First-principles data

Task: estimate the PBEsol on HSE06 geometries result for Mg substituting for Si paired with a vacancy on the C sublattice (MgSi–VC) in 4H-silicon carbide (4H polytype, charge -1, spin 1/2, on the hexagonal site of C and the quasi-cubic site of Si, about Cs symmetry, nucleus: C with 4 Si at 1.88 to 1.91 Å, 1.88 Å from the atom with the most spin).
Answer: isotropic ¹³C hyperfine coupling a 11.8 MHz, axial ¹³C hyperfine coupling b (A∥ = a + 2b) 4.45 MHz and net spin on the atom (in its Voronoi cell) 0.048 electrons